Computed values

compound & symmetry & theory & remark & result \\
\hline
tetragonal BeGaAlSe₄ & #82 & B3LYP+SOC & - & second-order elastic constant C33 76.78 GPa; second-order elastic constant C44 40.16 GPa; Poisson's ratio (Voigt–Reuss–Hill average) 0.225; isotropic aggregate VP 4.576 km s⁻¹; vt (polycrystal) 2.725 km s⁻¹; Debye temperature ΘD from the average sound velocity 313.2 K \\
monoclinic Cd₅ZnTeS₃Se₂ & #8 & DFT (LDA) & doubtful: it includes the strain energy of another functional's geometry & heat of formation -0.56 eV atom⁻¹ \\
Ba3Bi2 & P-3m1 & DFT-r2SCAN & without LO-TO splitting & maximum zone-center phonon frequency (no LO-TO splitting) 96 cm⁻¹ \\
rhombohedral ordered Mg₀.₂Cd₀.₈S₀.₄Se₀.₆ & #160 & PET-OMAD-S+D3(BJ) (machine-learned potential) & - & lowest zone-center optical phonon frequency (negative if imaginary) 22.83 cm⁻¹ \\